DFT results

[LAK on r2SCAN geometries] a-InGaZnO4 (cooling rate 3 K/ps), Zn atom (bonded to 5 O; 2.61 Å from the defect) at interstitial H (charge -1; as a hydroxyl; nearest metals Ga at 2.2 Å, In at 2.5 Å, Zn at 2.6 Å, Ga at 2.7 Å and Ga at 2.8 Å) (remark: such values missed their lab check; a learned potential made the glass; it may ionize in a larger cell; metals trap two of the electrons, and in HSE06 such forms are almost never as stable as charge +1; includes a lasting rearrangement of the glass): zinc-67 quadrupolar coupling C_Q = -26.3 MHz